DFT results

Formula & Space group & Case & Theory & EA [eV] \\
\hline
monoclinic HgCd$_{4}$SeTe$_{4}$ & No. 8 & (010) facet, 6.8 Å film & PBEsol & 3.90 \\
SiGe2N4 & P21/m & (010) surface, 7.6 Å film & HSE06@PBE & 4.46 \\